DFT results

We ran DFT (r2SCAN) on CeLuCu2O2Te2 in P4mm, tetragonal and found that its Ce-projected spin moment magnitude from a calculation with spin-orbit coupling is 0.89 μB and its net spin magnetisation including spin-orbit coupling is 0.99 μB per formula unit.